Crystal  Case  Method  Remark  Result
Co segregant at the Ti-terminated Ru(0001)/TiN(111) coincidence interface  one solute atom per 1.01 nm², with TiN strained 0.3% and 0.3% to fit a 16:13 surface-cell match at 13.9° rotation  DFT-PBEsol  the same calculation in r2SCAN missed its lab check; an idealized interface, with no sites tried inside the TiN; the conductor would break within itself first  Rice-Wang change in the work of separation per solute atom (negative if embrittling) (solute on the TiN fracture surface) 0.85 eV
interstitial O at the coincidence interface of B20 CoSi(001) with TiN(001)  one solute atom per 0.77 nm², with TiN strained -2.4% and -2.4% to fit a 4:9 surface-cell match at 0° rotation  DFT-r2SCAN  this method missed its lab check; an idealized interface, with no sites tried inside the TiN; may not be fully relaxed; the host has moments that may be an artifact; the interface was relaxed in a higher electronic state  Rice-Wang change in the work of separation per solute atom (negative if embrittling) (solute on the TiN fracture surface) -1.06 eV; change in the work of separation per area (solute on the TiN fracture surface) -0.22 J/m²
S segregated at the Σ5 (310)[001] symmetric tilt grain boundary in fcc Cu  one segregated atom for every 0.81 nm² of boundary  RPBE  only its sign in r2SCAN was checked against measurements  Rice-Wang change in the work of separation per solute atom (negative if embrittling) (solute left where the cleavage finds it) -1.52 eV
interstitial C at the coincidence interface of Si-terminated CoSi2(111) with bcc Ta(110)  Γ = 1/1.22 atoms/nm², 5:8 interface supercell, twisted by 24.7°, Ta lattice strained 0.5% and -1.5%  DFT-PBEsol  the same calculation in r2SCAN missed its lab check; an idealized interface, with no sites tried inside the Ta; the conductor would break within itself first  Rice-Wang change in the work of separation per solute atom (negative if embrittling) (solute on the CoSi2 fracture surface) 2.31 eV
As substituting for Si at the coincidence interface of C54 TiSi2(001) with Ti-terminated TiN(111)  one solute atom per 1.38 nm², matched at 7:19 surface cells, rotated by 4.2°, TiN strained by -3.1% and -3.6%, with a the shortest axis and c the longest  RPBE  the same calculation in r2SCAN missed its lab check; an idealized interface, with no sites tried inside the TiN; the host has moments that may be an artifact; the interface was relaxed in a higher electronic state; the conductor would break within itself first  Rice-Wang change in the work of separation per solute atom (negative if embrittling) (solute on the TiN fracture surface) -1.26 eV
Ni at the (11-21)[1-100] symmetric tilt grain boundary in hcp Ru  one solute atom per 0.84 nm²  RPBE  only its sign in r2SCAN was checked against measurements  Rice-Wang change in the work of separation per solute atom (negative if embrittling) (solute at its most stable site on either fracture surface) -0.48 eV
titanium at the coincidence-lattice interface of rhodium (111) with the (0001) face of β-phase Si3N4  one solute atom per 1.56 nm², with Si3N4 strained 2% and 2% to fit a 25:3 surface-cell match at 30° rotation  RPBE  the same calculation in r2SCAN missed its lab check; an idealized interface, with no sites tried inside the Si3N4; includes a transfer of charge that parted faces wouldn't have  Rice-Wang change in the work of separation per solute atom (negative if embrittling) (solute on the Si3N4 fracture surface) 1.95 eV
O at the coincidence interface of Ir(111) with Si-terminated 3C-SiC(111)  one solute atom per 0.77 nm², matched at 4:3 surface cells, rotated by 30°, SiC strained by 1.9% and 1.9%  DFT-PBEsol  the same calculation in r2SCAN missed its lab check; an idealized interface, with no sites tried inside the SiC; the conductor would break within itself first; includes a transfer of charge that parted faces wouldn't have  Rice-Wang change in the work of separation per solute atom (negative if embrittling) (solute on the SiC fracture surface) -3.40 eV
Mg on the Si site at the (110) twin boundary in MnP-type NiSi  one segregated atom for every 0.68 nm² of boundary  RPBE  not checked against measurements; the fracture surfaces are metastable  Rice-Wang change in the work of separation per solute atom (negative if embrittling) (solute at its most stable site on either fracture surface) -0.37 eV
interstitial N at the coincidence interface of C54 TiSi2(001) with bcc Ta(110)  1 solute atom per 1.18 nm², 6:15 surface cell match, 10.7° rotation, Ta strained by 1.6% and 0.2%, a < b < c setting  RPBE  the same calculation in r2SCAN missed its lab check; an idealized interface, with no sites tried inside the Ta; the conductor would break within itself first  Rice-Wang change in the work of separation per solute atom (negative if embrittling) (solute on the Ta fracture surface) -0.60 eV
silicon at the Σ3 (111)[1-10] symmetric tilt grain boundary in fcc rhodium  one segregated atom for every 0.75 nm² of boundary  DFT-PBEsol  only its sign in r2SCAN was checked against measurements  Rice-Wang change in the work of separation per solute atom (negative if embrittling) (solute at its most stable site on either fracture surface) -0.51 eV
Ag substituting for Cu at the (101)[010] symmetric tilt grain boundary in θ-CuAl2  one solute atom per 0.92 nm²  DFT-r2SCAN  not checked against measurements; a lower structure of the clean boundary exists  Rice-Wang change in the work of separation per solute atom (negative if embrittling) (solute at its most stable site on either fracture surface) -0.59 eV; change in the work of separation per area (solute at its most stable site on either fracture surface) -0.10 J/m²; free-surface segregation energy from a substitutional site in bulk CuAl2 (negative if bound) (solute at its most stable site on either fracture surface) -0.81 eV